DFT results

With HSE06, we obtain for ScSe$_2$ (001) in C2/m (10.4 Å film) a calculated smallest valence-to-conduction band gap at the same k-point of 1.991 eV.
With HSEsol, we obtain for Al$_2$BP$_2$As (100) in I$\bar{4}$m2 (3.6 Å film) a calculated smallest valence-to-conduction band gap at the same k-point of 2.434 eV.
With r²SCAN+SOC, we obtain for the (001) surface of HfAs in Cmcm (4.4 Å film) (remark: doubtful: the gap is so narrow that the bands may be crossed or inverted) a calculated smallest valence-to-conduction band gap at the same k-point of 0.552 eV.
Calculations on the (010) surface of CdGePAs in Cc (8.2 Å film) with HSE06 yield a calculated smallest valence-to-conduction band gap at the same k-point of 1.467 eV.